Computed values

Sc3RhC4 (space group Immm)
functional: r²SCAN
color coordinate L*: 72
CIELAB a*: -1
CIELAB b* (+ yellow, − blue): 3
CIE 1976 a,b chroma: 3

HfAu8 (space group I4/mmm)
functional: r²SCAN
color coordinate L*: 76
CIELAB a*: 12
CIELAB b* (+ yellow, − blue): 8
CIE 1976 a,b chroma: 15

MgGa2Al (space group Pnma)
functional: r²SCAN
color coordinate L*: 91
CIELAB a*: -1
CIELAB b* (+ yellow, − blue): -2
CIE 1976 a,b chroma: 2

Sr2Cu3P4 (space group Ibam)
functional: r²SCAN
color coordinate L*: 67
CIELAB a*: -1
CIELAB b* (+ yellow, − blue): -5
CIE 1976 a,b chroma: 5

Y8Sn3GeTe4 (space group R-3m)
functional: r2SCAN+rVV10
color coordinate L*: 67
CIELAB a*: 2
CIELAB b* (+ yellow, − blue): 2
CIE 1976 a,b chroma: 3

Ca2Zn7Ga (space group P-4m2)
functional: r²SCAN
color coordinate L*: 88
CIELAB a*: -6
CIELAB b* (+ yellow, − blue): 9
CIE 1976 a,b chroma: 11

Nb4AlSnC2 (space group P-6m2)
functional: r²SCAN
color coordinate L*: 74
CIELAB a*: 0.00
CIELAB b* (+ yellow, − blue): -2
CIE 1976 a,b chroma: 2

ZrCu4 (space group I4/m)
functional: r²SCAN
color coordinate L*: 78
CIELAB a*: 2
CIELAB b* (+ yellow, − blue): 3
CIE 1976 a,b chroma: 3